formula & case & functional & remark & ¹⁷O QCC (C_Q) [MHz] \\
\hline
a-InGaZnO$_4$ & O atom (bonded to 2 In, 1 Ga and 1 Zn; 2.91 Å from the defect) at interstitial H (charge -1; as H on metal; nearest metals Zn at 1.7 Å, In at 2.1 Å, Zn at 2.9 Å, Ga at 3.0 Å and In at 3.2 Å) & LAK on r2SCAN geometries & such values missed their lab check; a learned potential made the glass; usually not the lowest form at this charge; includes a lasting rearrangement of the glass & -1.22 \\